{"formula": "α-cristobalite SiO₂(101) with a surface NH₂ density of 4.9 nm⁻²", "case": "(dimethylamino)trimethylsilane adsorbed, surface cell area 1.63 nm²", "xc": "transition-state theory on optB88-vdW//r²SCAN+rVV10", "remark": "not checked against measurements; the slab has a lower form; the surface is metastable, as it has a lower form", "Arrhenius Ea for molecular desorption at 250 °C [eV]": 0.71, "log10(k_des/s⁻¹) for molecular desorption at 150 °C": 8.7, "log10(k_des/s⁻¹) for molecular desorption at 250 °C": 10.3, "log10(k_des/s⁻¹) for molecular desorption at 350 °C": 11.4, "log10(k_des/s⁻¹) for molecular desorption at 450 °C": 12.1}